Pd2AlGa (P4/mmm), 1 + 1 superlattice / DFT (PBEsol) / V/N: 14 Å3/atom
CoPd3 (I4/mmm) / DFT (r2SCAN) / V/N: 14 Å3/atom